DFT results

## Pd2AsP2Se (space group P21212)
r2SCAN meta-GGA results
bulk modulus: 99 GPa

## Co3Al2O6 (space group C2/m), ion: Cu, by: interstitial, directions: 1
a learned potential (on structures that it relaxed and DFT didn't) results
migration barrier for interstitial Cu along the easiest path, by a learned potential: 3.27 eV

## Cd3Al2Si3O12 garnet
r2SCAN meta-GGA results
energy of formation: -2.62 eV/atom

## Cs8BiTa7Si8S40 (space group P1)
HSEsol results
net moment: 0.00 μB/atom